First-principles data

At the GW (G0W0 from PBE) level, Mo4Se7Te [Pm, No. 6] ((001) in-plane biaxial strain of +4.5%, no out-of-plane cell relaxation) shows a calculated band gap of 0.73 eV.